Formula, System, Theory, Remark, C_Q(⁶⁷Zn) [MHz]
amorphous In-Ga-Zn-O (In:Ga:Zn = 1:3:6), "Zn atom (bonded to 4 O; 3.87 Å from the defect) at an O vacancy (charge +2; the missing O was bonded to 1 Ga and 3 Zn; nearest metals Zn at 2.3 Å, Zn at 2.5 Å, Zn at 2.6 Å, Ga at 2.8 Å and Zn at 3.2 Å)", LAK on r2SCAN geometries, such values missed their lab check; a learned potential made the glass; includes a lasting rearrangement of the glass, -19.0
amorphous In-Zn oxide (In:Zn = 1:2), "Zn atom (bonded to 4 O; 3.73 Å from the defect) at an O vacancy (charge +2; the missing O was bonded to 2 In and 2 Zn; nearest metals Zn at 2.2 Å, In at 2.5 Å, Zn at 2.6 Å, In at 2.6 Å and Zn at 3.3 Å)", HSE06 on r2SCAN geometries, such values missed their lab check; a learned potential made the glass, 12.4